Computed values

Formula, Symmetry, Functional, Result
trigonal K₆Nb₅V₅O₂₈, P31m, r2SCAN, enthalpy of formation -2.64 eV per atom
(111) cubic TbCu₄Ag surface, F4̄3m, r2SCAN, E_surf 1.51 J/m^2